Crystal & System & Method & Remark & Result \\
\hline
amorphous multicomponent oxide with In, Ga and Zn cations in a mole ratio of 3:1:1 & Ga atom (bonded to 5 O; 3.97 Å from the defect) at interstitial H (charge -1; as a hydroxyl; nearest metals Zn at 2.3 Å, Zn at 2.5 Å, In at 2.5 Å, In at 2.8 Å and Ga at 3.0 Å) & r2SCAN & not checked against measurements; a learned potential made the glass; metals trap two of the electrons, and in HSE06 such forms are almost never as stable as charge +1; includes a lasting rearrangement of the glass; without the cell's charged background, about 0.2 eV higher per unit of positive charge; with the core hole its sign may differ & initial-state Ga 1s binding-energy shift (relative to its element's mean in the defect-free film) -0.05 eV; initial-state Ga 1s binding-energy shift (relative to the same atom without the defect) -0.08 eV \\
InGaZnO$_{4}$ in the amorphous phase & O atom (bonded to 1 In, 1 Ga and 1 Zn; 3.41 Å from the defect) at interstitial H (charge -1; as a hydroxyl; nearest metals Zn at 2.4 Å, Ga at 2.4 Å, Zn at 2.7 Å, In at 3.1 Å and In at 3.3 Å) & HSE06 on r2SCAN geometries & such values missed their lab check; a learned potential made the glass; metals trap two of the electrons, and in HSE06 such forms are almost never as stable as charge +1; includes a lasting rearrangement of the glass & quadrupole coupling C_Q of ¹⁷O 4.08 MHz \\
B-substituted β-Ga$_{2}$O$_{3}$ (C2/m, B on Ga sites, B/(B+Ga) = 8.33 at.%, 3.2×10²¹ cm⁻³) & periodically repeated neutral dopants, site with 4 O neighbors, r2SCAN lattice constants of the pristine host, no SOC & HSE06 on r2SCAN geometries & this method missed its lab check; other states lie between the host-like edges & calculated change in the band gap on doping (between the host-like band edges) 0.158 eV \\
adsorbed Si(CH$_{3}$)$_{3}$(OC(CH$_{3}$)(CHC(CH$_{3}$)(O))) on copper (111) & - & r2SCAN+rVV10//rev-vdW-DF2 & the same calculation in rev-vdW-DF2 missed its lab check & adsorption energy (negative if bound) -1.37 eV; formation energy (against CH4(g), H2O(g), SiH4(g) and H2(g)) 5.07 eV \\